| Formula | Case | Method | Remark | Result |
|---|---|---|---|---|
| α-AlF3(01-12) at its fivefold site | reaction Al(Me2amd)2* + F* → Al vacancy + AlF(Me2amd)2(g) (Me2amd = N,N'-dimethylacetamidinate) at a top Al atom (originally bonded to 5 F), 1.92 nm² cell | rev-vdW-DF2//r²SCAN+rVV10 | not checked against measurements; a state may be metastable | E_des of the etch product 4.04 eV |
| a-Si3N4 with an areal density of 4.3 per nm² for NH2 and 4.3 per nm² for NH | reaction [C5H7O2]* + HfCp2Me2 → Me* + [C5H7O2]Hf(C5H5)2Me (HfCp2Me2 = bis(cyclopentadienyl)dimethylhafnium) at a full inhibitor layer of acetylacetone (enol) (bound by Hacac + NH2* → C5H7O2* + NH3; 3.4 per nm²), less one molecule per cell,, 1.16 nm² cell, gas at 10 Pa | transition-state theory on HSE06-D3(BJ)//r²SCAN+rVV10 | not checked against measurements; from a constrained structure, not a true saddle; its edge-sharing tetrahedra may be unusually reactive; one patch of a glass that a learned potential made; the slab has a lower form; with estimated vibrations | log10 of the surface reaction rate constant relative to the adsorbed state, k in s⁻¹, T = 250 °C -33.0 |